{"compound": "interstitial C near the SiO2/4H-SiC interfaces on both polar faces", "system": "interface 2, 4H-SiC (000-1) (C face)/amorphous SiO2, d = 4.5 Å into the SiO2, in the +2 charge state bonded to 1 O + 1 Si, in the -2 charge state to 1 O + 2 Si", "method": "TASK", "remark": "one site in one model; includes a wider rearrangement of the stack; the same calculation in HSE06 missed its lab check", "transition level above valence band of 4H-SiC (+1/0) [eV]": 0.30}